Computed values

| Compound | Symmetry | Case | Theory | Remark | Result |
|---|---|---|---|---|---|
| Ga2Ni8Sb | C2/m | (0 0 1) face, thickness t = 16.4 Å | HSEsol | - | DOS within ~0.2 eV of EF 0.461 states/eV per atom |
| PdBaGe | P213 | (1 1 0) face, thickness t = 14.3 Å | DFT (PBEsol) | - | DOS within ~0.2 eV of EF 0.378 states/eV per atom |
| Nb2Ta6Ti | P-3m1 | (11-20) face, thickness t = 4.6 Å | DFT (PBEsol) | - | DOS within ~0.2 eV of EF 1.527 states/eV per atom |
| AuZr3Hf3Sb2 | P-62m | - | r2SCAN+SOC | - | DOS within ~0.2 eV of EF 0.542 states/eV per atom |
| Y3La2 | R-3m | (11-20) face, thickness t = 3.6 Å | DFT (PBEsol) | doubtful: the cells may differ in a second way, such as a distortion that only some of them made, so their differences needn't come from the stated change | DOS within ~0.2 eV of EF 2.834 states/eV per atom |
| GaNiLa | P63/mmc | - | MS0 | - | DOS within ~0.2 eV of EF 0.923 states/eV per atom |
| Pt2GeSn | Pmmn | (100) surface, 11.9 Å film | HSE06 hybrid DFT | doubtful | DOS within ~0.2 eV of EF 0.267 states/eV per atom |
| SnAu2Ba2 | Immm | - | BEEF-vdW | - | DOS within ~0.2 eV of EF 0.333 states/eV per atom |
| ZnPdHo2 | P4/mmm | - | DFT (PBEsol) | - | DOS within ~0.2 eV of EF 3.750 states/eV per atom; average Fermi velocity 0.997 10⁵ m/s; degree of spin polarisation around EF -82.04 %; largest local spin magnetic moment μ_spin 3.520 μB |
| MoZrSi | Pnma | (0 1 0) face, thickness t = 7.0 Å | HSE06 hybrid DFT | - | DOS within ~0.2 eV of EF 0.429 states/eV per atom |
| ZrPd2Zn2 | - | (100) film, about 11 Å thick (on the ordered crystal's own axes) | HSE06 hybrid DFT | - | DOS within ~0.2 eV of EF 0.540 states/eV per atom |
| HfTi2O | Cmmm | (100) surface, 4.6 Å film | r2SCAN meta-GGA | - | DOS within ~0.2 eV of EF 0.928 states/eV per atom |
| MoSi2-type AlAu2 | - | - | DFT-LDA | - | DOS within ~0.2 eV of EF 0.238 states/eV per atom; average Fermi velocity 11.57 10⁵ m/s |
| SnGe | P63/mmc | (0001) face, H-capped slab of thickness 21.2 Å | DFT-LDA | - | DOS within ~0.2 eV of EF 0.029 states/eV per atom |
| Ni3Ti3Ge2Si | P-62m | (10-10) face, thickness t = 21.3 Å | DFT (PBEsol) | - | DOS within ~0.2 eV of EF 0.787 states/eV per atom |
| CuSn4 | P4/nbm | (100) surface, 6.3 Å film | DFT (PBEsol) | doubtful | DOS within ~0.2 eV of EF 0.417 states/eV per atom |